Simulation summary

Q: What does HSE06 give for V_Si near the Si$_2$N$_2$O/Si(001) interface (3.5 Å into the Si from interface 1, at a site bonded to 4 Si) (remark: one site in one model; shallow levels aren't counted; a nearby site is lower; a lower state of another sort isn't counted; a broken-symmetry spin state)?
A: The stable charge state at the Si VBM is 1 e and the q(E$_F$ = E$_C$), Si is -2 e.

Task: estimate the r²SCAN result for a Si dangling bond (backed by two Si and one O) with added S near the interface of HfO2 on Si(001) (0.5 Å into the Si from interface 1, the upper (001) face of Si against HfO2) (remark: one site in one model; shallow levels aren't counted; a lower structure may be missing; the passivant also bonds to other atoms; the defect moves or rebonds away from this site).
Answer: stable charge state at the Si VBM 1 e and q(E$_F$ = E$_C$), Si -1 e